First-principles data

Q: What does r²SCAN+U+rVV10 fit to orders, Monte Carlo give for KNiCrF6 [F-43m]?
A: The Curie temperature by the fit to orders is 103 K.

Q: What does r²SCAN+U fit to orders, Monte Carlo give for rhombohedral Co₃V₂O₈ (cobalt orthovanadate) [R3̄m] (transition: Curie)?
A: The Curie temperature by the fit to orders is 13 K.

Measurements on CoMnO3 (R-3) find a Curie temperature of 394 K.
Task: estimate the r²SCAN+U fit to orders, Monte Carlo result for ilmenite-type CoMnO₃ (transition: Curie).
Answer: Curie temperature by the fit to orders 214 K

Task: estimate the r²SCAN+U fit to orders, Monte Carlo result for VO2 [P21/c].
Answer: Curie temperature by the fit to orders 138 K

Q: What does r²SCAN+U fit to orders, Monte Carlo give for orthorhombic Sr₂CrO₄Cl [Pbcm]?
A: The Curie temperature by the fit to orders is 2 K.

Task: estimate the r²SCAN+U fit to orders, Monte Carlo result for monoclinic Ni₂Mn₃O₈ [C2/m] (transition: Curie).
Answer: Curie temperature by the fit to orders 201 K

In the lab, NiMnF6 (R-3) shows a Curie temperature of 39 K (ordered VF3 type).
Q: What does r²SCAN fit to orders, Monte Carlo give for NiMnF6 [R-3] (transition: Curie)?
A: The Curie temperature by the fit to orders is 27 K.

Task: estimate the r²SCAN+U fit to orders, Monte Carlo result for CrWF6 [C2/m] (transition: Curie).
Answer: Curie temperature by the fit to orders 82 K

Q: What does PBE+U fit to orders, Monte Carlo give for orthorhombic CrVO₃F [Amm2] (transition: Curie)?
A: The Curie temperature by the fit to orders is 186 K.